Q: What does r2SCAN+U+rVV10 give for MoOF (space group C2/m, no. 12)?
A: The mean Bader basin volume (Mo) is 13.9 Å³, the mean Bader basin volume (O) is 12.3 Å³ and the mean Bader basin volume (F) is 11.7 Å³.

Q: What does r2SCAN+rVV10 give for Ag2OsBr6 (space group R-3, no. 148)?
A: The mean Bader basin volume (Ag) is 20.5 Å³, the mean Bader basin volume (Os) is 15.5 Å³ and the mean Bader basin volume (Br) is 29.9 Å³.

Task: estimate the DFT (r2SCAN) result for La2RuRh3P4 (space group P-4m2).
Answer: mean Bader basin volume (La) 19.5 Å³, mean Bader basin volume (Ru) 17.1 Å³, mean Bader basin volume (Rh) 16.8 Å³ and mean Bader basin volume (P) 15.7 Å³

Q: What does DFT (r2SCAN) give for Hf6NiIr5 (space group Immm, no. 71)?
A: The mean Bader basin volume (Hf) is 12.6 Å³, the mean Bader basin volume (Ni) is 16.5 Å³ and the mean Bader basin volume (Ir) is 22.7 Å³.

Q: What does DFT (r2SCAN) give for CeAgAl3 (space group I4mm, no. 107)?
A: The mean Bader basin volume (Ce) is 22.6 Å³, the mean Bader basin volume (Ag) is 30.5 Å³ and the mean Bader basin volume (Al) is 16.6 Å³.

Task: estimate the DFT (r2SCAN) result for Ac4TiO4Se4 (space group C2/m, no. 12).
Answer: mean Bader basin volume (Ac) 23.3 Å³, mean Bader basin volume (Ti) 9.1 Å³, mean Bader basin volume (O) 13.7 Å³ and mean Bader basin volume (Se) 37.6 Å³

Task: estimate the DFT (r2SCAN) result for Pd4InSn12 (space group Im-3, no. 204).
Answer: mean Bader basin volume (Pd) 21.8 Å³, mean Bader basin volume (In) 27.6 Å³ and mean Bader basin volume (Sn) 26.0 Å³

Q: What does DFT (r2SCAN) give for Sr2MgIn3 (space group Fmmm, no. 69)?
A: The mean Bader basin volume (Sr) is 21.6 Å³, the mean Bader basin volume (Mg) is 13.0 Å³ and the mean Bader basin volume (In) is 41.9 Å³.

Task: estimate the r2SCAN+rVV10 result for Sr6P3F (space group Cmc21).
Answer: mean Bader basin volume (Sr) 24.0 Å³, mean Bader basin volume (P) 49.8 Å³ and mean Bader basin volume (F) 17.9 Å³

Task: estimate the DFT (r2SCAN) result for Sm3HoO6 (space group R-3, no. 148).
Answer: mean Bader basin volume (Sm) 16.4 Å³, mean Bader basin volume (Ho) 13.1 Å³ and mean Bader basin volume (O) 16.1 Å³

Task: estimate the DFT (r2SCAN) result for Ba3Rh2Sn2 (space group Pbcm).
Answer: mean Bader basin volume (Ba) 28.9 Å³, mean Bader basin volume (Rh) 27.1 Å³ and mean Bader basin volume (Sn) 34.7 Å³

Task: estimate the DFT (r2SCAN) result for TiZn6Al (space group Cmmm).
Answer: mean Bader basin volume (Ti) 11.3 Å³, mean Bader basin volume (Zn) 15.9 Å³ and mean Bader basin volume (Al) 11.0 Å³